Computed values

formula	system	method	remark	result
H interstitial in the interfacial region of amorphous SiO2 on the (-201) surface of β-Ga2O3	1.6 Å into the amorphous SiO2 from interface 2, bonded to 1 O at charge +1, bonded to 1 Ga at charge -1	HSE06	one site in one model; a metastable level; the H stays a proton, with its electrons on the stack's own atoms; this method missed its lab check	transition level above valence band of β-Ga2O3 (0/-1) 1.93 eV; transition level below conduction band of β-Ga2O3 (0/-1) 2.26 eV; transition level above valence band of amorphous SiO2 (0/-1) 2.34 eV; transition level below conduction band of amorphous SiO2 (0/-1) 5.13 eV
interstitial H near the interface of amorphous Al2O3 on β-Ga2O3(-201)	0.2 Å into the β-Ga2O3 from interface 1, bonded to 1 O at charge +1, bonded to 3 Al at charge -1	r2SCAN	one site in one model; one charge is only metastable; includes a wider rearrangement of the stack; not converged with the cell's size; the same calculation in HSE06 missed its lab check	transition level above valence band of β-Ga2O3 (+1/0) 4.76 eV; transition level above valence band of β-Ga2O3 (+1/-1) 3.38 eV